Within B2GP-PLYP-D3(BJ)//ωB97X-D3(BJ), the gas-phase ion-pair formation e⁻ + IrCp(N2) → IrCp⁻ + N2⁺ + e⁻ (remark: not checked against measurements) is found to have a thermochemical reaction threshold ΔE(0 K) of 16.07 eV.

the gas-phase dissociative electron attachment e⁻ + Ga(acac)3 → Ga(acac)2 + acac⁻ (acac: acetylacetonato) was studied in PBE0-D3(BJ)//ωB97X-D3(BJ) (remark: not checked against measurements), where its thermochemical reaction threshold ΔE(0 K) equals 1.31 eV.

I⁻ formation from gaseous SnHI₂ by electron-induced ion-pair dissociation, leaving SnHI⁺ was studied in ωB97M-V//ωB97X-D3(BJ) (remark: not checked against measurements), where its thermochemical reaction threshold ΔE(0 K) equals 7.06 eV.

the gas-phase dissociative ionization e⁻ + GaCl(NMe3) → Ga(NMe3)⁺ + Cl + 2 e⁻ was studied in PBE0-D3(BJ)//ωB97X-D3(BJ) (remark: not checked against measurements), where its thermochemical reaction threshold ΔE(0 K) equals 9.53 eV.

the gas-phase dissociative electron attachment e⁻ + SnH2(NCMe) → SnH(NCMe) + H⁻ (NCMe: acetonitrile) was studied in PBE0-D3(BJ)//ωB97X-D3(BJ) (remark: not checked against measurements), where its thermochemical reaction threshold ΔE(0 K) equals 2.00 eV.

the process SnH₂Cl(g) + e⁻ → SnHCl⁺(g, rearranged) + H(g) + 2e⁻ was studied in r2SCAN-D4//ωB97X-D3(BJ) (remark: not checked against measurements), where its thermochemical reaction threshold ΔE(0 K) equals 10.29 eV.

the gas-phase dissociative electron attachment e⁻ + WHF5 → WF5 + H⁻ was studied in PBE0-D3(BJ)//ωB97X-D3(BJ) (remark: not checked against measurements), where its thermochemical reaction threshold ΔE(0 K) equals 1.38 eV.

dissociative electron capture by gaseous AuCl(CO) to give Au(CO)⁻ and atomic chlorine was studied in PBE0-D3(BJ)//ωB97X-D3(BJ) (remark: not checked against measurements), where its thermochemical reaction threshold ΔE(0 K) equals 3.09 eV.

Within ωB97M-V//ωB97X-D3(BJ), the gas-phase ion-pair formation e⁻ + ZnEt(nPr) → Zn(nPr)⁺ + C2H5⁻ + e⁻ (remark: not checked against measurements) is found to have a thermochemical reaction threshold ΔE(0 K) of 9.91 eV.

the gas-phase electron-impact reaction e + RuH₂(PF₃)₃ → RuH₂(PF₃)₂⁺ + PF₃ + 2e with rearrangement of the cation was studied in ωB97M-V//ωB97X-D3(BJ) (remark: not checked against measurements), where its thermochemical reaction threshold ΔE(0 K) equals 9.90 eV.

Within PBE0-D3(BJ)//ωB97X-D3(BJ), dissociative electron attachment to gas-phase AsH₂I yielding I⁻ and AsH₂ (remark: not checked against measurements) is found to have a thermochemical reaction threshold ΔE(0 K) of -0.86 eV.

Within PBE0-D3(BJ)//ωB97X-D3(BJ), F-atom loss on electron ionization of gaseous ReOF₄ (products: ReOF₃⁺ + F + 2 e⁻) (remark: not checked against measurements) is found to have a thermochemical reaction threshold ΔE(0 K) of 14.28 eV.